First-principles data

BaMgPdZn2 in Imm2 | r2SCAN | interband ε2 (0.5 eV): 94 | interband ε2 (0.75 eV): 66 | interband ε2 (1 eV): 44 | interband ε2 (1.25 eV): 30 | interband ε2 (1.5 eV): 19 | interband ε2 (2 eV): 11
RbEr(SeO$_{3}$)Cl$_{2}$ in P2$_{1}$/c, #14 | r2SCAN (remark: 4f levels left out) | gap slope with pressure: -50.0 meV/GPa | theoretical gap slope with log volume: 1.22 eV | theoretical least direct gap slope with log volume: 1.09 eV | hydrostatic bulk modulus: 24.3 GPa
InHCl4 in C2/c | r2SCAN+rVV10 shifted to the HSE06 gap | refractive index at long wavelengths: 1.71 | electronic permittivity: 2.94 | refractive index at 589 nm: 1.74 | birefringence at long wavelengths: 0.134 | birefringence at 589 nm: 0.142 | Abbe number: 36
CoRh2Te4 in C2/m | r2SCAN | elastic constant (C44): 56.3 GPa | elastic constant (C55): 43.8 GPa | elastic constant (C66): 30.5 GPa | elastic constant (C15): -14.4 GPa | elastic constant (C25): 5.1 GPa | elastic constant (C35): -3.2 GPa
Sm2OSeF2 in P63/m | r2SCAN shifted to the HSE06 gap (remark: 4f levels left out) | onset of direct absorption at 1 per μm: 3.93 eV | theoretical onset above band gap: 0.20 eV | onset of direct absorption at 10 per μm: 4.39 eV | direct absorption at 589 nm: 0.00 per μm | efficiency of an ideal solar cell 0.5 μm thick by direct absorption: 0.1 %
Ag$_{3}$NiF$_{6}$ in P2$_{1}$/c, #14 | r2SCAN+U | mean spins with what they induce (Ni): 2 μB
La$_{2}$TiPt$_{3}$Ga$_{4}$ in P$\bar{4}$m2, #115 | r2SCAN | interband ε2 (0.5 eV): 48 | interband ε2 (0.75 eV): 37 | interband ε2 (1 eV): 37 | interband ε2 (1.25 eV): 36 | interband ε2 (1.5 eV): 26 | interband ε2 (2 eV): 16
Y$_{3}$Au$_{2}$Zn in P4/mmm, #123 | r2SCAN | wavelength (dip in reflectance): 400 nm | reflectance (dip in reflectance): 35 %
Rb$_{2}$Li$_{3}$GaS$_{4}$ in Ibam, #72 | r2SCAN | electron density of states mass: 0.43 m_e | effective density of conduction states at 300 K: 7.1e+18 per cm³ | distance to the next conduction band: 0.65 eV | hole mass: 1.8 m_e | hole density of states mass: 2.6 m_e | effective density of valence states at 300 K: 1.1e+20 per cm³
Rb$_{2}$Cr$_{2}$TiSe$_{6}$ in C2/m, #12 | r2SCAN+rVV10 | effective density of valence states at 300 K: 4.6e+19 per cm³ | distance to the next valence band of its spin: 0.00 eV | distance to the valence top of the other spin: 0.07 eV
Rb$_{3}$LaPu$_{2}$Se$_{6}$ in C2/m, #12 | r2SCAN+rVV10 | hole mass (at 4° from a): 0.76 m_e | hole mass (along b): 2.1 m_e | hole mass (at 4° from the normal to the ab plane): 11 m_e
double perovskite Ca2FeWO6 in P21/c | r2SCAN+U | hole mass (along b): 2.8 m_e